r²SCAN run on ZrOsSi (space group Pnma) finished: DOS(EF) = 0.13 per eV per atom
r²SCAN run on monoclinic Ca2Pt2Al (space group C2/c, monoclinic) finished: DOS(EF) = 0.33 per eV per atom